First-principles data

Within DFT (PBEsol), BiAgCsCl6 [C2] (remark: without LO-TO splitting) is found to have a highest zone-center phonon frequency of 254 cm-1. SrMgPd [Pnma] was studied in PET-MAD-S 1.6 (machine-learned potential) (remark: without LO-TO splitting), where its highest zone-center phonon frequency equals 232 cm-1. Bi2AsS [R-3m] was studied in DFT (PBEsol) (remark: without LO-TO splitting), where its highest zone-center phonon frequency equals 174 cm-1. Within PET-OMat-S (machine-learned potential), InCuMg2S4 [I-42m] (remark: without LO-TO splitting) is found to have a highest zone-center phonon frequency of 342 cm-1. Zr4NbN4 [I4/m] was studied in PET-MAD-S 1.6 (machine-learned potential) (remark: without LO-TO splitting), where its highest zone-center phonon frequency equals 536 cm-1. PdNiAu6 [I4/mmm] was studied in SevenNet-l3i5 (machine-learned potential) (remark: without LO-TO splitting), where its highest zone-center phonon frequency equals 170 cm-1. Within PET-OMat-S (machine-learned potential), Ni4Pt3 [R-3m] (remark: without LO-TO splitting) is found to have a highest zone-center phonon frequency of 276 cm-1. In3CuIr2Mg3 [P-62m] was studied in DFT (PBEsol) (remark: without LO-TO splitting), where its highest zone-center phonon frequency equals 262 cm-1. SnPb4S2Se3 [R-3m] was studied in DFT (PBEsol) (remark: without LO-TO splitting), where its highest zone-center phonon frequency equals 221 cm-1. Within MACE-MPA-0 (machine-learned potential), Nb2Ta6Ti [P-3m1] (remark: without LO-TO splitting) is found to have a highest zone-center phonon frequency of 183 cm-1. Within DFT (PBEsol), Sc3NO3 [P21/m] (remark: without LO-TO splitting) is found to have a highest zone-center phonon frequency of 700 cm-1. Within DFT (PBEsol), Sn3Pd2Y3 [P-62m] (remark: without LO-TO splitting) is found to have a highest zone-center phonon frequency of 182 cm-1.